DFT results

Rh3NiGa2 in P-3m1 was studied in HSE06 hybrid DFT, where its minimum optical phonon frequency ω_min at the Γ point (imaginary modes negative) equals 149.8 cm⁻¹.
Within PET-OMAD-S (machine-learned potential), La3NAs2 in Immm is found to have a minimum optical phonon frequency ω_min at the Γ point (imaginary modes negative) of -206.4 cm⁻¹.
Within PET-OMAD-S (machine-learned potential), Sr2BaBN3 in P4/mmm is found to have a minimum optical phonon frequency ω_min at the Γ point (imaginary modes negative) of 60.08 cm⁻¹.
Within DFT (PBEsol), TiAuZn2 in F-43m is found to have a minimum optical phonon frequency ω_min at the Γ point (imaginary modes negative) of 120.5 cm⁻¹, an electron-phonon coupling parameter of 0.497 and a conduction-electron mean free path at 300 K of 3.685 nm.